Simulation summary

* perovskite MgGeO3 (Pnma, #62), (001) slab, 7.4 Å film: LAK ionization energy 7.05 eV
* NbP (I41md), (110) surface, 12.9 Å film: r2SCAN ionization energy 3.86 eV
* TiS2 (P-3m1, #164), nanosheet, 4 layers: LDA (VWN) density of states within about 0.2 eV of the Fermi level 0.192 states/eV per atom
* Hf2Si3GeN8 (Cm, #8): PBEsol mean distance from Ge to its 3 nearest neighbours 1.978 Å, mean distance from Si to its 3 nearest neighbours 1.828 Å
* L10 AuCu (P4/mmm), (110) surface, 8.1 Å film: PBE calculated band gap 0.00 eV
* Sc3In4GaBAl3N12 (P3, #143): PBEsol hole mass (harmonic mean over directions) 0.735 m_e, shear modulus (Hill average) 67.90 GPa, Young's modulus (Hill average) 179.1 GPa, highest zone-centre vibration of the computed cell 767.8 cm⁻¹, energy of mixing from Sc3Ga5BAl3N12 and Sc3In5BAl3N12 in the P31m structure -6.497 meV/atom, Poisson's ratio (Hill average) 0.319
* WZnO4 (P2/c, #13), (001) slab, 7.5 Å film: HSE06@PBE ionization energy 8.82 eV
* InAlB2N4 (Cm, #8): r2SCAN (remark: doubtful: the cell and its end members may not have kept one structure) energy of mixing from AlBN2 and InBN2 in the Cm structure 23.62 meV/atom
* SnBiSbTe4, sheet: PBE+D3(BJ) (remark: doubtful) ionization energy 4.93 eV
* α-quartz SiO2 (P3221, #154), (0001) slab, 7.4 Å film: PBE ionization energy 8.42 eV; vs expt.: SiO2 (amorphous): ionisation energy 9.4 eV
* InScO3 (R-3, #148), (0001) slab, 19.1 Å film: SCAN calculated band gap 3.43 eV
* M'-TaLuO4, (010) slab, 10.8 Å film: MACE-MPA-0 (machine-learned potential) surface energy 0.77 J/m2
* ordered SnS0.5Te0.5 (R-3m, #166), (11-20) slab, 4.3 Å film: SCAN electron affinity 3.62 eV
* BiSbSe3 (R3m, #160), nanosheet, 1 layer: HSE06 (remark: doubtful) electron affinity 4.78 eV
* ZnCuAgPt (Pmm2, #25), neutral V(Zn) center, 32-atom cell, from the pure elements: PBEsol defect formation energy 1.38 eV
* Cu3Au-type Pt3Mn, (111) slab, 11.2 Å film: PBEsol surface energy 2.01 J/m2
* AlGaSc2O6 (R3, #146), neutral Ga(Al) center, 40-atom cell: PBEsol calculated widest gap near the Fermi level 4.418 eV, calculated gap between filled and empty levels 4.418 eV
* RuHf (Cmmm, #65), neutral V(Ru) center, under -2% of biaxial strain in the (110) plane, 32-atom cell, Ru-rich: MACE-MPA-0 (machine-learned potential) defect formation energy 2.36 eV
* HfGeO4 (P2/c), (001) surface, 4.9 Å film: HSEsol ionization energy 6.95 eV
* CrMo2 (I4/mmm, #139), (110) slab, 10.9 Å film: rVV10 (remark: doubtful: it includes the strain energy of another functional's geometry) surface energy 3.03 J/m2
* Bi3SbTe6 (Pm, #6), nanosheet, 1 layer: rev-vdW-DF2 mean electron mass 0.09 m_e
* BiSbS2I2 (Pmn21, #31), nanosheet, 2 layers: HSE06 electron affinity 3.86 eV
* ordered Sn0.25Si0.25Ge0.5 (P3m1, #156): PBE lattice constant a 4.171 Å, lattice constant c 13.70 Å
* BN (P-6m2, #187), nanosheet, 3 layers: rVV10 electron affinity 1.44 eV; vs expt.: BN (cubic, F-43m): electron affinity -0.3 eV
* Nb3Ir (Pm-3n), W substituting for Nb, 1 in 24: LDA (remark: doubtful: it includes the strain energy of another functional's geometry) substitution energy 0.49 eV
* ordered Sn0.125Si0.375Ge0.5 (P-43m, #215), neutral V(Sn) center, 32-atom cell, from the pure elements: PBEsol defect formation energy 2.54 eV
* Al2AsBi (R3m, #160): PET-OMat-S (machine-learned potential) volume 28.3 Å³/atom
* ordered SnS1.25Se0.75 (P3m1, #156), neutral V(S) center (site 1 of 5), 36-atom cell: PBE+D3(BJ) mean outward shift of the defect site's first shell of neighbours 0.082 Å, largest shift of a host atom 0.646 Å
* m-ZrO2, neutral V(O) center (3-fold site), 24-atom cell, Zr-rich: LDA (remark: doubtful: it includes the strain energy of another functional's geometry) defect formation energy 1.08 eV
* ZrSnO4 (I41/a): PW91 (remark: doubtful: it includes the strain energy of another functional's geometry) energy of formation -2.54 eV/atom
* MgCu2-type Pt2Sr, Ba(Sr) center, 1 in 8: PBE substitution energy 0.29 eV
* B20 CoSi (P213), (001) surface, 4.4 Å film: optB86b-vdW work function 4.79 eV; vs expt.: CoSi (P213): work function 4.87 eV (polycrystal)